Within HSE06 hybrid DFT, Ti2PtSi2 (space group Immm) is found to have a density of states within about 0.2 eV of the Fermi level of 0.505 states/eV per atom.